DFT results

At the DFT (r2SCAN) level, C11b TaNi₂ shows an electrical resistivity at 300 K of 18.0 micro-ohm cm.
At the DFT (PBEsol) level, HfMn₂Si₂ (No. 139) shows an electrical resistivity at 300 K of 15.0 micro-ohm cm.
According to DFT (r2SCAN), Th₂Pd (No. 140) has an electrical resistivity at 300 K of 51.0 micro-ohm cm.
According to PBEsol + SOC, LaPtAuGa₂ (No. 129) has an electrical resistivity at 300 K of 52.0 micro-ohm cm.
At the DFT (r2SCAN) level, BaPt₂Al₅ (No. 71) shows an electrical resistivity at 300 K of 28.0 micro-ohm cm.
At the PBEsol + SOC level, breithauptite (NiSb) shows an electrical resistivity at 300 K of 8.9 micro-ohm cm.
According to DFT (r2SCAN), C15 Laves phase TaV₂ has an electrical resistivity at 300 K of 100.0 micro-ohm cm.
According to DFT (r2SCAN), Nb₄GaC₃ (No. 194) has an electrical resistivity at 300 K of 35.0 micro-ohm cm.
According to DFT (r2SCAN), Ba₅Al₅Pb (No. 187) has an electrical resistivity at 300 K of 82.0 micro-ohm cm.
At the DFT (r2SCAN) level, Zr₃Si₂ (No. 127) shows an electrical resistivity at 300 K of 34.0 micro-ohm cm.
At the DFT (r2SCAN) level, Ca₃Al₂Ge₂ (No. 71) shows an electrical resistivity at 300 K of 49.0 micro-ohm cm.
According to DFT (PBEsol), Fe2CoAl (F-43m) has an electrical resistivity at 300 K of 12.0 micro-ohm cm.
According to DFT (r2SCAN), cubic PdSe₂ has an electrical resistivity at 300 K of 70.0 micro-ohm cm.
At the DFT (r2SCAN) level, LaIr₂GeSi (No. 107) shows an electrical resistivity at 300 K of 17.0 micro-ohm cm.
At the DFT (r2SCAN) level, YRhAl (Pnma) shows an electrical resistivity at 300 K of 45.0 micro-ohm cm.
According to DFT (r2SCAN), ScSi₂ (No. 141) has an electrical resistivity at 300 K of 24.0 micro-ohm cm.
According to DFT (r2SCAN), SrZn₂ (No. 74) has an electrical resistivity at 300 K of 47.0 micro-ohm cm.
At the DFT (r2SCAN) level, WAl₅ (No. 182) shows an electrical resistivity at 300 K of 11.0 micro-ohm cm.
At the DFT (r2SCAN) level, Sc₂AsSe (No. 194) shows an electrical resistivity at 300 K of 27.0 micro-ohm cm.
At the PBEsol + SOC level, YPt₂B₂C (No. 139) shows an electrical resistivity at 300 K of 48.0 micro-ohm cm.
According to DFT (r2SCAN), Ca3PtAl3Ge2 (P-62m) has an electrical resistivity at 300 K of 30.0 micro-ohm cm.
At the DFT (r2SCAN) level, PrSn2 (Cmmm) shows an electrical resistivity at 300 K of 30.0 micro-ohm cm.
At the PBEsol + SOC level, HfZr₂C₃ (No. 164) shows an electrical resistivity at 300 K of 15.0 micro-ohm cm.
According to DFT (r2SCAN), NdNiSi₂ (No. 63) has an electrical resistivity at 300 K of 20.0 micro-ohm cm.